DFT results

At the r2SCAN+rVV10 level, the reaction O-H* + Sn(NMe2)4 → O-Sn(NMe2)3* + HNMe2 (first ligand exchange) on amorphous SiO2 with 4.1 OH/nm² (1.45 nm² slab cell) (remark: one patch of a glass that a learned potential made) shows a length of the new Sn-O bond in the product of 2.02 Å.